* Ni<sub>4</sub>CuAgAl<sub>6</sub> (C2/m, monoclinic): DFT-PBEsol electronic density of states near the Fermi level (within about 0.4 eV) 0.314 states/eV per atom, isotropic shear modulus μ (Hill approximation) 62.98 GPa, modulus of elasticity (Hill average) 166.5 GPa, highest zone-center phonon frequency of the computed cell 380.3 cm⁻¹, ΔH<sub>mix</sub> relative to Ni<sub>2</sub>CuAl<sub>3</sub> (Cmmm) and Ni<sub>2</sub>AgAl<sub>3</sub> (Cmmm) 8.122 meV per atom, ν<sub>VRH</sub> 0.322